## tin dioxide, 2D sheet
PBE results
m_e*: 0.36 m₀

## ordered Mg0.5Zn0.5O (Ima2, no. 46), +2.25% uniaxial strain along [010]
PBEsol results
m_e*: 0.25 m₀